Compound  Symmetry  Method  μ₀H_K within GGA-PBE [T]  Magnetic hardness parameter κ (PBE)  Theoretical limit of the maximum energy product (BH)_max in PBE [kJ/m³]  μ_0M (PBE) [T]
MnPdP  P4/nmm  PBE  7.4  2.57  62  0.56